DFT results

CdP2 (Pna21); HSE06; calculated band gap 2.11 eV [experimental value: CdP2 (phase not stated): band gap 1.93 eV (approximate)]
Br4MnSn (P2_12_12, #18); r²SCAN+U+rVV10; volume 30.4 Å³ per atom
Na2CdCl4 (P-4); r²SCAN+rVV10; density 2.78 g/cm³; cohesive energy 3.04 eV/atom
AlNO5P2 (Fmm2, #42); r2SCAN; formation energy -2.32 eV per atom
Al2Si2O7 (C2/m); r2SCAN; net magnetic moment 0.00 μB per atom
GaMn3Zn (I4mm, #107); r2SCAN (remark: the magnetic order is undecided); largest atomic moment 3.81 μB; magnetisation 0.70 T; size of the spin polarisation at Fermi level 16 %
Ca3LaSbTe3 (P4_2/mcm, #132); HSE06, on r²SCAN's cells; HSE06 gap's slope with pressure -60.6 meV per GPa; slope of the HSE06 band gap with the logarithm of the volume 2.62 eV
UNi4Si (Cmmm); r2SCAN; net magnetic moment 0.00 μB per atom
NaO6Si2V (C2/c, #15), double counting: following, kelvin: 600; PBEsol+DMFT at 600 K; magnetic ions' share of the states at the poorer edge of that gap 87 %
F6FeNaPd (P312, #149); r2SCAN; density 4.09 g/cm³; energy above competing phases 32 meV/atom; cohesive energy 3.97 eV/atom
Gd2In (P63/mmc); r²SCAN+rVV10; shear modulus 28 GPa; Young's modulus 71 GPa
CuI6KTi (R3, #146); HSE06; calculated least direct gap 1.57 eV
phosphorus nitride dichloride (PNCl2) (P4_1, #76); rev-vdW-DF2; net magnetic moment 0.00 μB per atom
CuMgNiSb (F-43m, #216); r2SCAN; volume 15.2 Å³ per atom
Gd2PtSb2 (P6_3mc, #186); r2SCAN; density 9.61 g/cm³; energy above competing phases 62 meV/atom; cohesive energy 5.02 eV/atom; states at Fermi level 0.05 per eV per atom
Ga4Hg3Se9 (P1, #1); an optimally tuned hybrid (PBE-based, with a spin-orbit correction); calculated excess of the least direct gap over the band gap, by the optimally tuned hybrid 0.00 eV
O6PbSrV2 (I4mm, #107); r²SCAN+U; largest atomic moment 0.71 μB; magnetisation 0.00 T; lead of parallel spins over the best other order -28.2 meV per magnetic atom
CsK2Ag3Bi2 (R-3m); r²SCAN+rVV10; formation energy -0.34 eV per atom
Co2Cu3O8 (R3m, #160); r2SCAN; volume 10.2 Å³ per atom
PaPtZn (P6_3/mmc, #194); r2SCAN; formation energy -0.79 eV per atom
B2FeO6V (R-3, #148), start: HSE06; G0W0@HSE06; band gap by G0W0 from HSE06 3.13 eV; least direct gap within one spin by G0W0 from HSE06 3.29 eV; splitting of the conduction edge between the spins by G0W0 from HSE06 1.81 eV; splitting of the valence edge between the spins by G0W0 from HSE06 1.60 eV
C2Mg3N4O (P-3m1, #164); HSE06; calculated least direct gap 4.98 eV
niobium diantimonide (NbSb2) (C2/m, #12); r2SCAN; formation energy -0.32 eV per atom
Na3Rh4Si4 (I-43m, #217); r2SCAN; density 5.02 g/cm³; cohesive energy 4.57 eV/atom; states at Fermi level 0.35 per eV per atom